DFT results

With LDA, we obtain for ZrGe2SiO8 in Imm2 (at 4 GPa) an a-axis length of 6.172 angstrom, a unit cell dimension b of 6.343 angstrom, a c lattice constant of 5.851 angstrom, a ρ of 5.692 g cm⁻³, a ⟨dNN⟩ of 1.829 angstrom and a mean bond length between the Zr site and its 6 nearest neighbours of 2.026 angstrom.